First-principles data

r²SCAN run on CaMoN2 (P63/mmc) finished: bulk modulus divided by modulus of rigidity = 1.45, longitudinal sound velocity = 8.62 km/s, shear-wave speed cs = 5.17 km/s, mean sound speed = 5.72 km/s, θD = 761 K, κ_min = 2.1 W/(m K)
r²SCAN run on monoclinic Ga₃Mo₄Zr₂C₃ (C2/c) finished: Zr 4d orbital occupancy per atom = 2.9, centre of gravity of the occupied Zr 4d states with respect to the Fermi energy = -3.07 eV, Mo 4d orbital occupancy per atom = 5.1, centre of gravity of the occupied Mo 4d states with respect to the Fermi energy = -3.43 eV, Ga 4s orbital occupancy per atom = 1.0, centre of gravity of the occupied Ga 4s states with respect to the Fermi energy = -7.18 eV
r²SCAN run on Hf6FePt2 (Amm2) finished: interband contribution to ε2 at 0.5 eV = 103, interband contribution to ε2 at 0.75 eV = 72, interband contribution to ε2 at 1 eV = 46, interband contribution to ε2 at 1.25 eV = 35, interband contribution to ε2 at 1.5 eV = 26, interband contribution to ε2 at 2 eV = 19
r²SCAN run on orthorhombic Ga₄PtLa (Cmcm) finished: hyperbolic window width = 0.00 eV, average interband ε₂ between 800 and 2500 nm = 46
r2SCAN+rVV10 run on C3H12NNaO8P2 (P-1) finished: bulk modulus divided by modulus of rigidity = 2.25, longitudinal sound velocity = 5.18 km/s, shear-wave speed cs = 2.73 km/s, mean sound speed = 3.06 km/s, θD = 441 K, κ_min = 1.4 W/(m K)
r2SCAN+rVV10 run on monoclinic C₈H₇CuO₂S (Pc) finished: mean Bader effective charge QB of Cu = 0.49 e, mean Bader effective charge QB of H = 0.07 e, mean Bader effective charge QB of C = 0.23 e, mean Bader effective charge QB of O = -1.19 e, mean Bader effective charge QB of S = -0.42 e
r²SCAN run on rhombohedral InZnRhBa (R3m) finished: barium electric field gradient (Vzz) = -13.3 ×10²¹ V/m², electric field gradient asymmetry η at the barium nucleus = 0.00, magnitude of CQ(Ba) = 75.9 MHz, position of the highest-frequency peak in the barium NQR spectrum = 37.9 MHz, rhodium electric field gradient (Vzz) = 3.47 ×10²¹ V/m², electric field gradient asymmetry η at the rhodium nucleus = 0.00
r2SCAN+rVV10 run on cubic Sr₄As₂Se (Fd3̄m) finished: formation energy from the elements = -1.52 eV per atom
r²SCAN run on ScCo2Si4 (Pnma) finished: average volume per atom = 12.9 Å^3/atom
r²SCAN run on hexagonal Pt₂SrSi (P6₂22) finished: shortest Pt–Si bond length = 2.35 angstrom, shortest Sr–Pt bond length = 3.17 angstrom
r²SCAN run on cubic Al₇Ti (Fm3̄m) finished: elastic modulus c11 = 142 GPa, elastic modulus c12 = 82.1 GPa, elastic modulus c44 = 37.9 GPa
r²SCAN run on hexagonal In₉Co₂La (P6/mmm) finished: formation energy from the elements = -0.12 eV per atom
r²SCAN run on tetragonal AlBaGeF (P4/nmm) finished: intensity reflection coefficient at 450 nm = 47 %, intensity reflection coefficient at 550 nm = 34 %, intensity reflection coefficient at 633 nm = 31 %, intensity reflection coefficient at 650 nm = 31 %
r²SCAN run on orthorhombic Sc₂SbSe (Pnma) finished: intensity reflection coefficient at 450 nm = 36 %, intensity reflection coefficient at 550 nm = 36 %, intensity reflection coefficient at 633 nm = 32 %, intensity reflection coefficient at 650 nm = 32 %
r²SCAN run on PtAu2Sn3 (R-3c) finished: tin electric field gradient (Vzz) = -7.38 ×10²¹ V/m², electric field gradient asymmetry η at the tin nucleus = 0.10
r²SCAN run on tetragonal Bi₂AgPd₅ (I4/mmm) finished: bare conduction-electron plasma energy Ep = 5.03 eV, unscreened plasma energy (minimum over polarisation directions) = 4.53 eV, −ε′/ε″ (633 nm) = 0.24, opaque-surface solar absorptance α_sol = 36 %, visible light transmittance of a 10 nm film = 20 %, hyperbolic window width = 0.00 eV
r²SCAN run on rhombohedral Ga₄Pd₂NiY (R3̄m) finished: average volume of yttrium atoms by Bader partitioning = 16.5 Å^3, average volume of nickel atoms by Bader partitioning = 12.6 Å^3, average volume of palladium atoms by Bader partitioning = 19.8 Å^3, average volume of gallium atoms by Bader partitioning = 15.5 Å^3
r2SCAN+U+rVV10 run on tetragonal FeFr₃Cl₅ (I4/mcm) finished: average volume of francium atoms by Bader partitioning = 42.4 Å^3, average volume of iron atoms by Bader partitioning = 13.4 Å^3, average volume of chlorine atoms by Bader partitioning = 35.5 Å^3
r²SCAN run on Y3Co4 (Immm) finished: (ρλ)_max (worst transport axis) = 208 ×10⁻¹⁶ Ω m²
HSE06 run on monoclinic OsNa₂O₅ (Cc) finished: computed direct gap Eg^dir = 2.95 eV, computed band gap in the presence of spin-orbit coupling = 2.83 eV, computed smallest same-k valence-to-conduction gap with SOC = 2.84 eV
r²SCAN run on rhombohedral Co₁₇Ca₂ (R3̄m) finished: magnetization = 1.46 T, spin polarization of the density of states at the Fermi level = -63 %
r2SCAN+rVV10 run on monoclinic CrKP₂Se₂S₅ (C2) finished: formation energy from the elements = -0.66 eV per atom
HSE06 run on rhombohedral Th₂H₂SeS₂ (R3̄m) finished: computed direct gap Eg^dir = 3.57 eV, computed band gap in the presence of spin-orbit coupling = 3.46 eV, computed smallest same-k valence-to-conduction gap with SOC = 3.55 eV
r²SCAN run on monoclinic Ag₂BaSiF₈ (P2/m) finished: effective mass of electrons = 0.60 m₀